First-principles data

1. Sn₂Ge₂BSi₇ (P1), middle dopant–dopant configuration: r²SCAN shortest B–B distance 3.558 Å